Calculated properties

Within HSE12s, a 2D sheet of monoclinic Hf3S2Se2Te2 (C2, no. 5) (1 layer) is found to have a computed minimum vertical band gap of 1.841 eV.